First-principles data

silicon (100)-(2×1) surface in which every dimer carries one OH group and one hydrogen atom (OH always on the same side of the row), reaction O-H* + Hf(MeCp)2Me(OMe) → O-Hf(MeCp)2Me* + MeOH (Hf(MeCp)2Me(OMe) = methoxo(methyl)bis(methylcyclopentadienyl)hafnium), simulation cell cross-section 1.18 nm² / rev-vdW-DF2//r²SCAN+rVV10 (remark: r2SCAN+rVV10 missed its lab check on barriers) / ΔE‡ (from the adsorbed state) 0.48 eV / apparent activation energy relative to the separated reactants -0.48 eV
bare Ru(0001), reaction Ta(NtBu)(NMe2)3 → C10H26N4Ta* + H* (by C-H scission; Ta(NtBu)(NMe2)3 = (tert-butylimido)tris(dimethylamido)tantalum) at a full inhibitor layer of butanethiol (bound by BuSH → C4H9S* + ½ H2; 5.7 per nm²), 1.57 nm² cell, gas at 10 Pa / transition-state theory on optB88-vdW//r²SCAN+rVV10 (remark: not checked against measurements; a surface atom is drawn up, over an unknown barrier; from a constrained structure, not a true saddle; with estimated vibrations) / activation energy for reaction out of the adsorbed state from the Arrhenius equation at 250 °C 5.13 eV / log10 of the surface reaction rate constant relative to the adsorbed state, k in s⁻¹, T = 250 °C -40.6 / log10 of the probability of reaction per gas-surface collision at 250 °C -52.0
amorphous WO3 with 4.1 OH per nm² (a model of tungsten's native oxide), carrying the product of O-H* + Mo(MeCp)(CO)2(NO) → O-Mo(CO)2(NO)* + MeCpH, reaction Mo(CO)2(NO)* + H2 → Mo(CO)(NO)(H2)* + CO, supercell area 1.46 nm², p_gas = 10 Pa / transition-state theory on optB88-vdW//r²SCAN+rVV10 (remark: not checked against measurements; an approximate top, which may be no true saddle; one patch of a glass that a learned potential made; the precursor's own reaction is doubtful) / log10(k_rev/s⁻¹) at 250 °C 12.4 / log10 of the probability of reaction per gas-surface collision at 250 °C -12.5
dried amorphous SiO2, with strained, exposed Si and 1.4 free OH per nm², HfCl4 adsorbed, 1.45 nm² cell, gas at 10 Pa / transition-state theory on r²SCAN+rVV10 (remark: not checked against measurements; one patch of a glass that a learned potential made; the slab has a lower form) / log10 of the equilibrium fractional coverage by the intact molecule at 250 °C, ignoring reactions -2.3
clean W(110), MoO2Cl2 adsorbed on a full inhibitor layer of butanethiol (bound by BuSH → C4H9S* + ½ H2; 6.1 per nm²), less one molecule per cell,, simulation cell cross-section 1.48 nm² / r²SCAN+rVV10 (remark: not checked against measurements; it binds more strongly between the inhibitors; the adsorbed precursor is ionized, so this holds only at about one per cell; the reference layer relaxed to a lower form) / adsorption energy for molecular (undissociated) adsorption, negative if favourable -1.06 eV
clean Mo(110), reaction CoCp(CO)2 → Co(C5H5)(CO)* + CO* (CoCp(CO)2 = dicarbonyl(cyclopentadienyl)cobalt), simulation cell cross-section 1.12 nm² / rev-vdW-DF2//r²SCAN+rVV10 (remark: r2SCAN+rVV10 missed its lab check on barriers; a structure isn't fully relaxed; the adsorbed molecule has a nearly broken bond) / ΔE‡ (from the adsorbed state) 0.51 eV
a-HfO₂ with a surface OH coverage of 6.7 per nm², reaction O-H* + HfCp(NMe2)3 → O-Hf(C5H5)(NMe2)2* + HNMe2 (HfCp(NMe2)3 = (cyclopentadienyl)tris(dimethylamido)hafnium) at a full inhibitor layer of trimethoxy(phenyl)silane (bound by SiPh(OMe)3 + H* → SiC8H11O2* + CH4O; 2.5 per nm²), less one molecule per cell,, supercell area 1.19 nm², p_gas = 10 Pa / transition-state theory on rev-vdW-DF2//r²SCAN+rVV10 (remark: not checked against measurements; a surface atom is drawn up, over an unknown barrier; an unconfirmed saddle; one patch of a glass that a learned potential made; the reference layer relaxed to a lower form; the top may be a constrained point on the way into the layer; with estimated vibrations) / log10(r_net / s⁻¹) per site at 150 °C, competing reactions neglected -11.0 / log10(r_net / s⁻¹) per site at 250 °C, competing reactions neglected -9.8 / log10(r_net / s⁻¹) per site at 350 °C, competing reactions neglected -8.9
non-crystalline Al₂O₃ with an areal fluorine density of 7.2 atoms nm⁻², tricarbonyl(trimethylenemethane)ruthenium adsorbed on a full inhibitor layer of (dimethylamino)trimethylsilane (bound by SiMe3(NMe2) → SiMe3(NMe2)*; 0.9 per nm²), supercell area 1.11 nm², p_gas = 10 Pa / transition-state theory on rev-vdW-DF2//r²SCAN+rVV10 (remark: not checked against measurements; one patch of a glass that a learned potential made; the slab has a lower form; with estimated vibrations) / log10 of the equilibrium fractional coverage by the intact molecule at 250 °C, ignoring reactions -7.4
(0001)-oriented hexagonal La₂O₃ with a hydroxyl-terminated surface carrying 10.0 OH sites per nm², reaction [C4H9S]* + MoO2Cl2 → Cl* + [C4H9S]MoO2Cl at a full inhibitor layer of butanethiol (bound by BuSH + OH* → C4H9S* + H2O; 5.8 per nm²), less one molecule per cell,, supercell area 1.20 nm², p_gas = 10 Pa / transition-state theory on HSE06-D3(BJ)//r²SCAN+rVV10 (remark: not checked against measurements; from a constrained structure, not a true saddle; other bonds change too; the products lie above the transition state; the slab has a lower form; the surface has many forms, and lower ones may exist; with estimated vibrations) / log10(r_net / s⁻¹) per site at 250 °C, competing reactions neglected 3.9 / log10(r_net / s⁻¹) per site at 400 °C, competing reactions neglected 3.0 / log10(r_net / s⁻¹) per site at 550 °C, competing reactions neglected 2.3
a-TiO₂ with a surface OH coverage of 4.1 per nm², reaction O-H* + HfCl4 → O-HfCl3* + HCl at a full inhibitor layer of trimethoxy(propyl)silane (bound by Si(nPr)(OMe)3 + H* → SiC5H13O2* + CH4O; 2.0 per nm²), supercell area 1.46 nm², p_gas = 10 Pa / transition-state theory on ωB97M-V//r²SCAN+rVV10 (remark: not checked against measurements; from a constrained structure, not a true saddle; one patch of a glass that a learned potential made; the rate leaves out the wait in a deeper state, so may be far too fast; the top may be a constrained point on the way into the layer; with estimated vibrations) / log10 of the probability of reaction per gas-surface collision at 250 °C 0.0
OH-terminated wurtzite ZnO(0001) with a bridging hydroxyl density of 5.6 nm⁻², reaction RuCp2 → Ru(C5H5)* + C5H5* (RuCp2 = bis(cyclopentadienyl)ruthenium), simulation cell cross-section 1.08 nm² / r²SCAN+rVV10 (remark: not checked against measurements; the polar slab has an unscreened field) / energy of the adsorbed products relative to the separated reactants 0.42 eV
disordered RuO₂ on Ru(0001) with an OH density of 3.8 nm⁻² (ruthenium native-oxide model), reaction [C5H7O2]* + Ru(tmm)(CO)3 → [C5H7O2]Ru(tmm)(CO)2* + CO (Ru(tmm)(CO)3 = tricarbonyl(trimethylenemethane)ruthenium) at a full inhibitor layer of acetylacetone (enol) (bound by Hacac + OH* → C5H7O2* + H2O; 2.5 per nm²), supercell area 1.57 nm², p_gas = 10 Pa / transition-state theory on r²SCAN+rVV10 (remark: not checked against measurements; one patch of a glass that a learned potential made; with estimated vibrations) / log10(r_net / s⁻¹) per site at 150 °C, competing reactions neglected -9.0 / log10(r_net / s⁻¹) per site at 250 °C, competing reactions neglected -7.5 / log10(r_net / s⁻¹) per site at 350 °C, competing reactions neglected -6.5
bare cubic TaN(100), distorted, reaction Ru(EtCp)(dmpd) → C14H19Ru* + H* (by C-H scission, on the surface's metal atoms; Ru(EtCp)(dmpd) = (2,4-dimethylpentadienyl)(ethylcyclopentadienyl)ruthenium), simulation cell cross-section 1.54 nm² / optB88-vdW//r²SCAN+rVV10 (remark: r2SCAN+rVV10 missed its lab check on barriers; a higher saddle may lie on the way; a structure isn't fully relaxed; its electronic state is in doubt; other bonds change too; the ideal slab's distortion is peculiar to this cell) / apparent activation energy relative to the separated reactants -1.55 eV
bare TiN(100), reaction Mo(cht)(CO)3 → C10H7MoO3* + H* (by C-H scission, on the surface's metal atoms; Mo(cht)(CO)3 = tricarbonyl(cycloheptatriene)molybdenum) at a full inhibitor layer of acetylacetone (enol) (bound by Hacac → C5H7O2* + ½ H2; 3.4 per nm²), less one molecule per cell,, 1.78 nm² cell / r²SCAN+rVV10 (remark: an unconfirmed saddle) / QTAIM charge of the reacting Ti atom at the transition state 1.89 e / QTAIM charge of the reacting C atom at the transition state -0.02 e / QTAIM charge of the reacting H atom at the transition state -0.33 e
AlN(0001), with NH2 on three in four of the top Al atoms and NH3 on the rest, carrying the product of RuCpEt(CO)2 → Ru(C5H5)Et(CO)* + CO, reaction Ru(C5H5)Et(CO)* + H2 → RuH(C5H5)(CO)* + C2H6, 1.00 nm² cell / optB88-vdW//r²SCAN+rVV10 (remark: not checked against measurements; the polar slab has an unscreened field; the precursor's own reaction is doubtful) / ΔE_r for non-interacting reactants going to non-interacting products -0.78 eV
clean Cu(111), reaction Ru(PhEt)(Et-chd) → Ru(Et-chd)* + PhEt* (Ru(PhEt)(Et-chd) = (1-ethyl-1,4-cyclohexadiene)(ethylbenzene)ruthenium) at a full inhibitor layer of butanethiol (bound by BuSH → C4H9S* + ½ H2; 6.1 per nm²), less one molecule per cell,, supercell area 1.48 nm², p_gas = 10 Pa / transition-state theory on rev-vdW-DF2//r²SCAN+rVV10 (remark: not checked against measurements; a surface atom is drawn up, over an unknown barrier; from a constrained structure, not a true saddle; the final products' energy is unknown; the inhibitors move aside, over an unknown barrier; with estimated vibrations) / log10(r_net / s⁻¹) per site at 150 °C, competing reactions neglected -34.3 / log10(r_net / s⁻¹) per site at 250 °C, competing reactions neglected -28.0 / log10(r_net / s⁻¹) per site at 350 °C, competing reactions neglected -23.6